Simulation summary

Within DFT-PBEsol, a neutral iridium monovacancy (V(Ir)) in SrMg8Ir4 (space group I4/mmm) (52-atom cell, chemical potentials of the pure elements) (remark: doubtful: the cell's symmetry or starting geometry may have kept it from a lower structure) is found to have a formation energy of 1.60 eV.
Within optB88-vdW, a two-dimensional crystal of Sb2Te3 (space group P-3m1) (layer number N = 1) is found to have an electron affinity of 4.54 eV.
A neutral germanium monovacancy (V(Ge)) in SnGeSe4 (space group P-42c) (24-atom cell, chemical potentials of the pure elements) was studied in SevenNet-0+D3(BJ) (machine-learned potential), where its formation energy equals 1.66 eV.
The (11-20) surface plane of LaPdAuAg (space group R3m) (4.6 Å thick) was studied in DFT-PBEsol (remark: doubtful), where its work function equals 4.21 eV.